DFT results

compound & space group & system & theory & remark & result \\
\hline
cubic NiAlGe & F$\bar{4}$3m & (110) surface, 5.9 Å film & r2SCAN & - & vacuum work function 4.68 eV \\
Cd2Sn2PSb3 & C2 & neutral P vacancy, 32-atom cell, from the pure elements & PBEsol & - & E$_f$ 1.34 eV \\
hexagonal CaZnPH & P6$_3$mc & (11$\bar{2}$0) surface, 9.9 Å film & HSE06 & - & CBM depth below vacuum 2.58 eV \\
tetragonal Ta$_8$Ni & I4/mmm & (110) surface, 6.7 Å film & r2SCAN & - & surface formation energy 2.81 J/m² \\
CuGaGe & F-43m & (110) surface, 10.2 Å film & r²SCAN+SOC & - & vacuum work function 4.60 eV \\
cubic Ca$_3$GaO & Pm$\bar{3}$m & In substituting for Ga, 1 in 8 & PBEsol & - & substitution energy -0.21 eV \\
tetragonal In$_4$AlSb$_5$ & I$\bar{4}$m2 & (100) surface, 4.6 Å film & r2SCAN & - & E$_{vac}$ − E$_{VBM}$ 5.04 eV \\
monoclinic CsVCl$_6$ & C2/m & - & sX-LDA & - & calculated band gap 1.90 eV \\
Zr3ZnO & Cmcm & (110) surface, 9.7 Å film & HSE06 & doubtful: it includes the strain energy of another functional's geometry & surface formation energy 1.94 J/m² \\
tetragonal In$_3$Ga$_4$Sb$_7$ & I$\bar{4}$m2 & neutral vacant Sb site (site 3 of 4), 28-atom cell, from the pure elements & OFR2 & doubtful: it includes the strain energy of another functional's geometry & E$_f$ 3.21 eV \\
Pb4CdSe2Te3 & Cm & neutral Cd-on-Pb antisite (site 4 of 4), 30-atom cell, from the pure elements & PBEsol & - & E$_f$ 0.25 eV \\
A15 Ta$_3$Au & Pm$\bar{3}$n & Re substituting for Ta, 1 in 24 & PBEsol & - & substitution energy 0.15 eV \\
Ga5N2As2Sb & R3m & Si substituting for As (site 1 of 2), 1 in 8 & MS1 & doubtful: the moment doesn't fit the electron count, so bands are partly filled on this k-mesh & net spin magnetization integrated over the cell 0.509 μ_B; largest atomic spin magnetic moment 0.026 μ_B \\
Sc3RuPt2 & - & (10-10) film, about 12 Å thick ({211} on the underlying cubic axes) & rVV10 & - & vacuum work function 3.82 eV \\
Pb4F7I & Cmcm & neutral F vacancy (11-fold site), 24-atom cell & optB88-vdW & - & net spin magnetization integrated over the cell 0.988 μ_B; largest atomic spin magnetic moment 0.190 μ_B \\
Rb2ZnGe & Cmcm & (010) surface, 19.6 Å film & r2SCAN & - & vacuum work function 2.46 eV \\